We ran r²SCAN on an α-In2Se3-type single layer of AlInSSe2 whose five atomic planes run Se, Al, S, In, Se from the bottom up (relative to polar (tetrahedral site at bottom), AbCaB stacking with both metal sites octahedral and the middle anion centred, polar lattice) (remark: not checked against measurements) and found that its energy difference ΔE with respect to the polar phase is 621.70 meV per 5-atom cell.